Simulation summary

r2SCAN predicts that EuNi₂Ge₂ in #139 has a resistivity times mean free path along worst axis of 15.3 ×10⁻¹⁶ Ω m².
r2SCAN gives ScGe₃ in #63 a unscreened plasma energy of free electrons of 5.37 eV, a least unscreened plasma energy over polarisations of 3.47 eV, a lowest plasmon of 16.92 eV, a plasmonic quality −ε1/ε2 at 633 nm of 0.37, a sunlight absorbed by an opaque piece of 34 % and a daylight through a 10 nm film of 19 %.
r2SCAN predicts that Ca₂Ni₃Sn₂ in #51 has a mean Bader charge (Ca) of 1.37 e, a mean Bader charge (Ni) of -0.50 e and a mean Bader charge (Sn) of -0.61 e.
r2SCAN gives Y₂CoIrB₂N₂ in #115 a field gradient Vzz (Y) of -7.04 ×10²¹ V/m², a field gradient's asymmetry (Y) of 0.11, a field gradient Vzz (Co) of 5.31 ×10²¹ V/m², a field gradient's asymmetry (Co) of 0.00, a quadrupole coupling size (Co) of 53.9 MHz and a highest NQR line (Co) of 11.6 MHz.
r2SCAN predicts that La4SnCSb in Cmcm has a states at the Fermi level per eV per atom of its element (Sb 5p) of 0.061.
r2SCAN gives Y3Mg3PdCuZn in P-6 a volume of 22 Å³ per atom.
r2SCAN predicts that MgIrCuSn in #216 has a nearest neighbours (Ir–Sn) of 2.74 Å, a nearest neighbours (Mg–Cu) of 2.74 Å and a nearest neighbours (Mg–Ir) of 2.74 Å.
r2SCAN+U shifted to the HSE06 gap gives Co2(SeO3)F2 in Pnma an onset of direct absorption at 1 per μm of 4.94 eV, a calculated onset above band gap of 0.09 eV, an onset of direct absorption at 10 per μm of 5.82 eV, a direct absorption at 589 nm of 0.00 per μm and an efficiency of an ideal solar cell 0.5 μm thick by direct absorption of 0.0 %.
r2SCAN+U gives Cu₂O(SeO₄) in #12 a nearest neighbours (Se–O) of 1.63 Å and a nearest neighbours (Cu–O) of 1.91 Å.
r2SCAN+rVV10 predicts that TlAgBaI4 in P21/m has a field gradient Vzz (Tl) of 7.27 ×10²¹ V/m², a field gradient's asymmetry (Tl) of 0.68, a field gradient Vzz (Ag) of -2.26 ×10²¹ V/m², a field gradient's asymmetry (Ag) of 0.43, a field gradient Vzz (Ba) of 6.68 ×10²¹ V/m² and a field gradient's asymmetry (Ba) of 0.74.
r2SCAN+SOC gives TlCuTiTe3 in P21/m a valence spin splitting of 0.00 meV, a valence spin splitting coefficient α of 0.00 eV Å, a conduction spin splitting of 0.00 meV and a conduction spin splitting coefficient α of 0.00 eV Å.
r2SCAN+U shifted to the HSE06 gap gives CaMg₆NiO₈ in #123 a refractive index at long wavelengths of 1.77, an electronic permittivity of 3.14, a refractive index at 589 nm of 1.79, a birefringence at long wavelengths of 0.028, a birefringence at 589 nm of 0.033 and a Abbe number of 47.
r2SCAN predicts that Sc₂Hf₂Sn₂C in #139 has a states at the Fermi level of 0.71 per eV per atom.
r2SCAN gives Y₃NiIr in #12 a mean Bader basin volume (Y) of 19.1 Å³, a mean Bader basin volume (Ni) of 23.4 Å³ and a mean Bader basin volume (Ir) of 34.8 Å³.
r2SCAN shifted to the HSE06 gap gives ordered Sc₀.₂₅Al₀.₇₅N in #8 a refractive index at long wavelengths of 2.14, an electronic permittivity of 4.58, a refractive index at 589 nm of 2.19, a birefringence at long wavelengths of 0.039, a birefringence at 589 nm of 0.044 and a Abbe number of 31.
r2SCAN gives BaPt₂Zn₃ in #63 a mean Bader basin volume (Ba) of 26.5 Å³, a mean Bader basin volume (Pt) of 23.2 Å³ and a mean Bader basin volume (Zn) of 15.3 Å³.